[r2SCAN ΔSCF] amorphous In-Zn-O with In:Zn = 1:5, Zn atom (neighbours O at 1.86, 1.87 and 1.92 Å; nearest metal Zn at 2.75 Å; 2.21 Å from the defect) at an O vacancy (charge +2; the missing O was bonded to 4 Zn; nearest metals Zn at 2.2 Å, Zn at 2.2 Å, Zn at 2.3 Å, Zn at 2.6 Å and In at 2.9 Å) (remark: not checked against measurements; a learned potential made the glass; without the cell's charged background, about 0.2 eV higher per unit of positive charge): Zn 2p chemical shift in binding energy, referenced to the average of all Zn sites in the defect-free film = 0.68 eV
[LAK ΔSCF on r2SCAN geometries] amorphous multicomponent oxide with In, Ga and Zn cations in a mole ratio of 1:1:4, Zn atom (neighbours O at 1.87, 1.89 and 1.94 Å; nearest metal Ga at 2.65 Å; 2.23 Å from the defect) at an O vacancy (charge +2; the missing O was bonded to 1 In and 2 Zn; nearest metals Zn at 1.9 Å, Zn at 2.2 Å, Zn at 2.6 Å, In at 3.0 Å and In at 3.4 Å) (remark: not checked against measurements; a learned potential made the glass; without the cell's charged background, about 0.2 eV higher per unit of positive charge): Zn 2p chemical shift in binding energy, referenced to the average of all Zn sites in the defect-free film = 0.83 eV
[r2SCAN ΔSCF] amorphous Ga-Zn-O with Ga:Zn = 1:2, Zn atom (neighbours O at 1.94, 1.95, 1.97 and 2.05 Å; nearest metal Zn at 2.74 Å), defect-free, quenched sample 5 (remark: not checked against measurements; a learned potential made the glass): Zn 2p chemical shift in binding energy, referenced to the average of all Zn sites in the defect-free film = 0.20 eV
[r2SCAN ΔSCF] amorphous Ga-Zn-O with Ga:Zn = 1:1, Zn atom (neighbours O at 1.87, 1.92, 2.02 and 2.08 Å; nearest metal Zn at 2.69 Å; 2.59 Å from the defect) at interstitial H (charge +1; as a hydroxyl; nearest metals Zn at 2.3 Å, Zn at 2.4 Å, Zn at 2.4 Å, Zn at 2.6 Å and Ga at 3.6 Å) (remark: not checked against measurements; a learned potential made the glass; without the cell's charged background, about 0.2 eV higher per unit of positive charge): Zn 2p chemical shift in binding energy, referenced to the average of all Zn sites in the defect-free film = 0.02 eV
[PBEsol ΔSCF on r2SCAN geometries] wurtzite GaN in P6₃mc, sulfur–zinc defect pair (S_N–Zn_Ga), charge 0, atom: Zn with 3 N at 1.97 Å and 1 S at 2.27 Å, part of the defect (remark: such values missed their lab check, which had only other elements): Zn 2p core-level shift with respect to Zn_Ga in the -1 charge state = 0.81 eV
[LAK ΔSCF on r2SCAN geometries] amorphous In-Zn-O with In:Zn = 2:1, nearest metal to an H on metal at an O vacancy holding two H (charge 0) (remark: not checked against measurements; a learned potential made the glass; some sites include a lasting rearrangement of the glass): mean Zn 2p core-level binding-energy shift over 4 Zn sites (relative to the Zn mean in the defect-free film) = 0.14 eV, Zn 2p CLS (min. of 4 Zn sites, site BE minus average Zn BE in the defect-free film) = 0.05 eV, highest Zn 2p core-level shift among 4 Zn sites, relative to the mean Zn 2p binding energy of the defect-free film = 0.28 eV, Zn 2p XPS BE shift variability between sites where the probed atom is Zn (1 SD, n = 4) = 0.11 eV
[r2SCAN ΔSCF] amorphous In-Zn-O with In:Zn = 1:1, Zn atom (neighbours O at 2.01, 2.01 and 2.04 Å; H at 1.68 Å; nearest metal Zn at 2.79 Å; 1.68 Å from the defect) at an O vacancy holding one H (charge +1; as H on metal; the missing O was bonded to 2 In and 2 Zn; nearest metals Zn at 1.9 Å, In at 2.1 Å, Zn at 2.6 Å, In at 3.0 Å and In at 3.6 Å) (remark: not checked against measurements; a learned potential made the glass; without the cell's charged background, about 0.2 eV higher per unit of positive charge): Zn 2p chemical shift in binding energy, referenced to the average of all Zn sites in the defect-free film = 0.16 eV